DFT results

formula & method & remark & result \\
\hline
Fm$\bar{3}$m PbSe(110)/R$\bar{3}$c PrAlO$_{3}$(11$\bar{2}$0) interface, lattice match 2 & r2SCAN+rVV10 & - & work of separation 0.636 J/m²; shortest distance across 2.48 Å; interface dipole -0.405 eV \\
Rh(111) in contact with Bi$_{2}$O$_{3}$($\bar{1}$01) (bismite type) & r2SCAN+rVV10 & this method failed a lab check: a work of adhesion's change between two substrates & work of separation 1.13 J/m²; work of adhesion (at most twice the metal's surface energy) 1.13 J/m²; contact angle 125 degrees \\
R$\bar{3}$m Bi(0001)/P4/nmm CuMnAs(001) interface & r2SCAN+rVV10 & - & work of separation 1.33 J/m²; shortest distance across 2.59 Å; contact potential -0.674 eV \\
I4$_{1}$/amd Sn(110)/I4/mcm CoSn$_{2}$(101) interface & r2SCAN+rVV10 & - & work of separation 1.54 J/m²; shortest distance across 2.53 Å; contact potential 0.147 eV \\
I4/mmm MoSi2(001) on P213 RuSi(100) & r2SCAN+rVV10 & this method failed a lab check: work of separation & work of separation 4.11 J/m² \\
I4$_{1}$/a HfGeO$_{4}$(001)/P6$_{3}$mc CdBr$_{2}$(0001) [4H polytype] interface & r2SCAN+rVV10 & - & work of separation 0.257 J/m²; shortest distance across 3.27 Å; interface dipole 0.152 eV \\
Im$\bar{3}$m Mo(110)/R3m InGaZnO$_{4}$(11$\bar{2}$0) interface & r2SCAN+rVV10 & this method failed a lab check: work of separation & work of separation 2.41 J/m² \\
I4/mmm Cs$_{2}$HgO$_{2}$(001)/P4$_{2}$/mnm MgF$_{2}$(100) interface & r2SCAN+rVV10 & - & work of separation 0.147 J/m²; shortest distance across 3.31 Å; interface dipole -0.212 eV \\
P6$_{3}$/mmc NiAs(10$\bar{1}$0)/Pcca BiGaO$_{3}$(100) interface, lattice match 2 & r2SCAN+rVV10 & this method failed a lab check: work of separation & work of separation 0.551 J/m² \\
P6$_{3}$/mmc C(0001)/P6/mmm CoSn(0001) interface & r2SCAN+rVV10 & - & work of separation 0.484 J/m²; shortest distance across 2.05 Å; contact potential -0.221 eV \\
R$\bar{3}$m Sb(0001)/P4/nmm SnO(001) interface & r2SCAN+rVV10 & this method failed a lab check: work of separation & work of separation 0.339 J/m² \\
P$\bar{6}$2m SrP(10$\bar{1}$0)/I$\bar{4}$2d CuGaS$_{2}$(101) interface & r2SCAN+rVV10 & - & work of separation 1.17 J/m²; shortest distance across 2.34 Å; interface dipole -2.11 eV \\